When a Ga atom (neighbours O at 1.81, 1.82, 1.84 and 1.89 Å; nearest metal Zn at 3.03 Å) in Ga-Zn-O in the amorphous phase (Ga:Zn at. ratio 1:1) (defect-free, melt-quenched sample 8) is calculated with LAK ΔSCF on r2SCAN geometries (remark: not checked against measurements; a learned potential made the glass), the Ga 2p core-level shift (CLS) from the mean Ga binding energy in the pristine film is 0.36 eV.

We ran HISS on the B_Si-Siᵢ associate in diamond cubic Si (Fd3̄m, no. 227) (spin-polarized, total moment 1 μB at charge state 0 and 0 μB at charge state -1) (remark: one charge is never the lowest (negative U); from an extrapolated curve; such barriers missed their lab check, and real ones can be far lower) and found that its classical barrier to hole trapping by the defect in charge state -1, from configuration-coordinate curves is 0.64 eV.

When an O atom (bonded to 3 Ga; 3.02 Å from the defect) at an O vacancy holding two H (charge +2; as one H on metal and a hydroxyl; the missing O was bonded to 3 Ga; nearest metals Ga at 1.8 Å, Ga at 1.8 Å, Ga at 2.5 Å, Ga at 3.3 Å and Ga at 3.4 Å) in Ga-Zn-O in the amorphous phase (Ga:Zn at. ratio 5:1) is calculated with LAK on r2SCAN geometries (remark: such values missed their lab check; a learned potential made the glass), the ¹⁷O quadrupole coupling C_Q (eQV_zz/h) is 2.79 MHz.

We ran rev-vdW-DF2 on the band of the symmetric Ru-C stretch of CH bonded to two C and Ru (one mode per cell) at the reacting site after the step RuCp2 → Ru(C5H5)* + C5H5* on pristine Rh(111) slab (lateral cell size 1.0 nm²) (remark: not checked against measurements; the product may have lower forms) and found that its out-of-plane IR intensity per cell is 0.9 km/mol.

When a C_O center in ordered Hf₀.₅Zr₀.₅O₂ (Pc, no. 7) (O position, neighbour shell 2 Hf + 2 Zr averaging 2.19 Å, spin moment 1 μB at q = +5, 0 μB at q = +4) is calculated with r2SCAN (remark: it has rearranged away from the named sites; one charge is never the lowest (negative U); an unsure charge correction; a lower structure may be missing), the offset ΔQ of the potential energy curve minima for charge states +5 and +4 is 2.39 amu^½ Å and the peak atomic displacement for the +5/+4 charge-state pair is 0.22 Å.

We ran PBEsol on r2SCAN geometries on the recoil ejection of CuI from the surface of initially adsorbate-free Cu(111) slab with I added at an areal density of 1.5 nm⁻² (kick along the outward normal to the group CuI as a whole with ligands that it shared with its neighbours, which has 9 Cu-Cu and 2 I-Cu bonds to the surface and whose Cu lies 2.22 Å below the highest atom, 0.66 nm² cell at 0 K) (remark: the same calculation in r2SCAN missed its lab check on differences between elements' cohesive energies) and found that its neutral CuI removal energy at frozen geometry is 5.12 eV.

We ran r2SCAN on ZnO (P63mc) with Ce on 2.78% of the Zn sites (1.2×10²¹ cm⁻³) (periodic array of neutral dopants, at the undoped r2SCAN lattice, lowest competing form, site symmetry 3m) (remark: not checked against measurements) and found that its energy relative to the preferred form with site symmetry m is 0.04 eV, its average distance from Ce to its nearest neighbors is 2.216 Å, its smallest interatomic separation between Ce and its nearest neighbors (NN) is 2.206 Å, its length of the longest bond between cerium and its nearest neighbours is 2.246 Å, its shift of Ce away from its nominal lattice site is 0.01 Å and its spin magnetic moment per dopant atom is 0.94 Bohr magnetons.

We ran RPBE//rev-vdW-DF2 on SiH₃N(CH₃)₂* → N(CH₃)₂* + SiH₃* on Cl-precovered, Si-terminated NbSi₂(101̄2) (9.1 Cl/nm²) (simulation cell of 1.53 nm² in the surface plane) (remark: the layer has a lower arrangement that the search missed; the surface itself rearranges; the layer rearranges into a higher form than its reference, and a lower one may exist; the search may have missed a lower arrangement of the layer; may include a further rebuilding of the surface; it binds differently on the clean surface) and found that its TS energy shift, covered minus clean surface, gas-referenced is 2.61 eV.

We ran transition-state theory with Eckart tunneling on PW6B95-D3(BJ)//ωB97X-D3(BJ) on the gas-phase formation of SiH₃OOH and HN(CH₃)₂ from SiH₃N(CH₃)₂ and H₂O₂ by protonolysis (remark: the same calculation in ωB97M-V missed its lab check on rates) and found that its log10 of the high-pressure-limit rate constant (cm³ molecule⁻¹ s⁻¹) at 100 °C is -21.0, its log10 of the high-pressure-limit rate constant (cm³ molecule⁻¹ s⁻¹) at 200 °C is -19.7, its log10 of the high-pressure-limit rate constant (cm³ molecule⁻¹ s⁻¹) at 300 °C is -18.7 and its log10 of the high-pressure-limit rate constant (cm³ molecule⁻¹ s⁻¹) at 400 °C is -18.0.

We ran PBEsol on In-substituted polar orthorhombic HfO₂ with In on 6.25% of cation sites and 1.56% of the O sites vacant to compensate it ((111) film with εxx = εyy = +2% in the film plane, one Hf₃₀In₂O₆₃ SQS supercell, all polar units switched together via the tetragonal phase) (remark: not checked against measurements; the tetragonal structure is distorted) and found that its polarization switching barrier is 46.8 meV per formula unit, its energy offset of the reversed-polarization state from the starting state, without dopant migration is -6.1 meV per formula unit and its half of the polarisation reversal 2P_s along the c-axis is 45.9 μC cm⁻².

When an In atom (bonded to 5 O; to 6 O without the defect; 3.01 Å from the defect) at interstitial H (charge -1; as a hydroxyl; nearest metals In at 2.5 Å, In at 2.6 Å, In at 2.7 Å, In at 2.7 Å and In at 3.0 Å) in amorphous In-Ga-Zn oxide (In:Ga:Zn = 10:1:1) is calculated with HSE06 on r2SCAN geometries (remark: such values missed their lab check, which had only other elements; a learned potential made the glass; it may ionize in a larger cell; metals trap two of the electrons, and in HSE06 such forms are almost never as stable as charge +1; includes a lasting rearrangement of the glass), the nuclear quadrupole interaction constant C_Q(¹¹⁵In) is -95 MHz.

When one Ta adatom on freestanding perfect 1H-WSe₂ monolayer with the in-plane lattice expanded by 6% biaxially (at its most stable site) is calculated with r2SCAN+rVV10, the distance from the sheet's mid-plane is 0.00 Å, the q_Bader(Ta) is 1.43 e, the Hirshfeld spin moment of Ta is 0.16 Bohr magnetons, the total magnetic moment is 1 Bohr magnetons, the shortest Ta-Se distance is 2.57 Å and the shortest Ta-W distance is 2.67 Å.